First-principles data

We ran G0W0@ωB97X-D3(BJ)//ωB97X-D3(BJ) on gaseous ClNO (name: nitrosyl chloride) (remark: not checked against measurements) and found that its binding energy of occupied level 5, counted from the highest, with levels of like energy grouped is 22.6 eV, its binding energy of occupied level 6, counted from the highest, with levels of like energy grouped is 26.0 eV and its binding energy of occupied level 7, counted from the highest, with levels of like energy grouped is 39.2 eV.